We ran r2SCAN+rVV10 on PtGeTe (P213) and found that its computed band gap is 0.4 eV.
We ran HSE on Li2TiS3 (R-3) and found that its computed band gap is 1.6 eV.
When Cd2SbAs (P21/c) is calculated with r2SCAN+rVV10, the computed band gap is 0.0 eV.
When Na3AlNb2O6 (R-3m) is calculated with HSE, the computed band gap is 2.5 eV.